Computed values

## CON₆ (space group Pnma)
r2SCAN+rVV10 results
ρ_calc: 1.82 g cm⁻³
formation energy with respect to competing phases: 607 meV per atom
cohesive energy: 4.60 eV/atom